DFT results

alpha-quartz SiO2, defect pair of Sn on the Si site and Li at an interstitial site (Sn_Si–Li_i), charge 0, spin 1/2, about C1 symmetry, nucleus: O with 1 Si at 1.60 Å, 1 Li at 1.83 Å and 1 Sn at 2.11 Å, 2.11 Å from the atom with the most spin; DD-PBE0 on HSE06 geometries; a_iso(¹⁷O) -138 MHz; axial component of the ¹⁷O hyperfine tensor, (A∥ − A_iso)/2 -26.7 MHz; net unpaired spin inside the atomic Voronoi polyhedron 0.164 electrons
monoclinic HfO2 in P21/c, In on Hf's site next to Ta on Hf's site, charge +1, spin 1/2, about C1 symmetry, nucleus: O with 3 Hf at 2.03 to 2.16 Å, 2.74 Å from the atom with the most spin; DD-PBE0 on HSE06 geometries; a_iso(¹⁷O) -9.23 MHz; axial component of the ¹⁷O hyperfine tensor, (A∥ − A_iso)/2 -11.3 MHz; ¹⁷O quadrupole coupling constant -1.40 MHz; net unpaired spin inside the atomic Voronoi polyhedron 0.065 electrons
β-Ga2O3, defect pair of Fe on the Ga site and Zn on the Ga site (Fe_Ga–Zn_Ga), charge 0, spin 2, on the Ga site with 4 O at a mean 1.84 Å and the Ga site with 6 O at a mean 2.00 Å, about C1 symmetry, nucleus: O with 2 Ga at 1.85 to 1.86 Å and 1 Fe at 1.92 Å, 1.92 Å from the atom with the most spin; PBEsol on HSE06 geometries; a_iso(¹⁷O) -14.0 MHz; axial component of the ¹⁷O hyperfine tensor, (A∥ − A_iso)/2 2.01 MHz; ¹⁷O quadrupole coupling constant 5.92 MHz; net unpaired spin inside the atomic Voronoi polyhedron 0.114 electrons
HfZrO4 in Pc, Ta on Hf's site next to interstitial O, polar orthorhombic phase, Hf and Zr in alternate (001) planes, charge -2, spin 1/2, about C1 symmetry, nucleus: O with 2 Zr at 2.01 to 2.17 Å and 1 Ta at 2.10 Å, 2.1 Å from the atom with the most spin; DD-PBE0 on HSE06 geometries; a_iso(¹⁷O) 1.13 MHz; axial component of the ¹⁷O hyperfine tensor, (A∥ − A_iso)/2 -4.52 MHz; ¹⁷O quadrupole coupling constant 2.48 MHz; net unpaired spin inside the atomic Voronoi polyhedron 0.043 electrons
m-ZrO2, defect pair of Sc on the Zr site and Y on the Zr site (Sc_Zr–Y_Zr), charge -1, spin 1/2, about C1 symmetry, nucleus: O with 2 Zr at 2.05 to 2.12 Å and 1 Sc at 2.08 Å, 2.8 Å from the atom with the most spin; PBEsol on HSE06 geometries (remark: this charge is never the stable one); a_iso(¹⁷O) -6.72 MHz; axial component of the ¹⁷O hyperfine tensor, (A∥ − A_iso)/2 -13.3 MHz; ¹⁷O quadrupole coupling constant -1.57 MHz; net unpaired spin inside the atomic Voronoi polyhedron 0.087 electrons
rutile SnO2, Hg on the Sn site (Hg_Sn), charge 0, spin 1, about D2h symmetry, nucleus: O with 2 Sn at 2.04 to 2.05 Å and 1 Hg at 2.17 Å, 2.17 Å from the atom with the most spin, mean of 4 alike; PBEsol on HSE06 geometries; a_iso(¹⁷O) -22.2 MHz; axial component of the ¹⁷O hyperfine tensor, (A∥ − A_iso)/2 -17.8 MHz; ¹⁷O quadrupole coupling constant 8.37 MHz; net unpaired spin inside the atomic Voronoi polyhedron 0.223 electrons
magnesium oxide (MgO), defect pair of B on the Mg site and Ga on the Mg site (B_Mg–Ga_Mg), charge +1, spin 1/2, about Cs symmetry, nucleus: O with 1 Ga at 1.96 Å and 4 Mg at 1.99 to 2.12 Å, 2.76 Å from the atom with the most spin, mean of 2 alike; HSE06 (remark: this charge is never the stable one); a_iso(¹⁷O) -46.5 MHz; axial component of the ¹⁷O hyperfine tensor, (A∥ − A_iso)/2 -4.56 MHz; ¹⁷O quadrupole coupling constant -3.78 MHz; asymmetry parameter η 0.66; net unpaired spin inside the atomic Voronoi polyhedron 0.042 electrons; N_s↑ − N_s↓ in the atom's PAW sphere 0.005 electrons
hafnon (HfSiO4), defect pair of P on the Si site and Ti on the Hf site (P_Si–Ti_Hf), charge -3, spin 1, about C1 symmetry, nucleus: O with 1 Si at 1.61 Å, 1 Hf at 2.06 Å and 1 Ti at 2.24 Å, 2.24 Å from the atom with the most spin; DD-PBE0 on HSE06 geometries; a_iso(¹⁷O) -3.09 MHz; axial component of the ¹⁷O hyperfine tensor, (A∥ − A_iso)/2 -0.84 MHz; ¹⁷O quadrupole coupling constant -3.54 MHz; net unpaired spin inside the atomic Voronoi polyhedron 0.023 electrons
α-Al2O3 in R-3c, Ca on Al's site next to Cl on O's site, charge +1, spin 1/2, about C1 symmetry, nucleus: O with 4 Al at 1.87 to 2.22 Å and 1 O at 2.09 Å, with the most spin; r²SCAN on HSE06 geometries (remark: in a test radical the isotropic part was over 25% off the all-electron value); a_iso(¹⁷O) -85.9 MHz; axial component of the ¹⁷O hyperfine tensor, (A∥ − A_iso)/2 -79.4 MHz
rutile TiO2 in P4_2/mnm, Rh on the Ti site (Rh_Ti), charge +2, spin 3/2, about C2 symmetry, nucleus: O with 3 Ti at 1.95 to 1.98 Å, 3.53 Å from the atom with the most spin, mean of 4 alike; r²SCAN on HSE06 geometries (remark: the ground state is unsure; in a test radical the isotropic part was over 25% off the all-electron value); a_iso(¹⁷O) -1.43 MHz; axial component of the ¹⁷O hyperfine tensor, (A∥ − A_iso)/2 -0.71 MHz
A-type La2O3, defect pair of interstitial O and interstitial O (O_i–O_i), charge -1, spin 1/2, about C1 symmetry, nucleus: O with 4 La at 2.34 to 2.41 Å and 2 O at 2.41 to 2.56 Å, 2.41 Å from the atom with the most spin; r²SCAN on HSE06 geometries (remark: this charge is never the stable one; in a test radical the isotropic part was over 25% off the all-electron value); a_iso(¹⁷O) -31.2 MHz; axial component of the ¹⁷O hyperfine tensor, (A∥ − A_iso)/2 -24.0 MHz
cubic Y2O3 in Ia-3, Ge on Y's site next to N on O's site, charge -1, spin 1/2, on the Y site with 6 O at a mean 2.28 Å, about C1 symmetry, nucleus: O with 3 Y at 2.15 to 2.21 Å, 2.84 Å from the atom with the most spin; PBEsol on HSE06 geometries (remark: this charge is never the stable one); a_iso(¹⁷O) -9.92 MHz; axial component of the ¹⁷O hyperfine tensor, (A∥ − A_iso)/2 -2.18 MHz; ¹⁷O quadrupole coupling constant 0.87 MHz; net unpaired spin inside the atomic Voronoi polyhedron 0.021 electrons
α-quartz GeO2 in P3_121, Al on the Ge site (Al_Ge), charge +1, spin 1, about C2 symmetry, nucleus: O with 1 Al at 1.84 Å and 1 Ge at 1.86 Å, with the most spin, mean of 2 alike; DD-PBE0 on HSE06 geometries; a_iso(¹⁷O) -29.3 MHz; axial component of the ¹⁷O hyperfine tensor, (A∥ − A_iso)/2 -67.5 MHz; ¹⁷O quadrupole coupling constant -14.5 MHz; net unpaired spin inside the atomic Voronoi polyhedron 0.917 electrons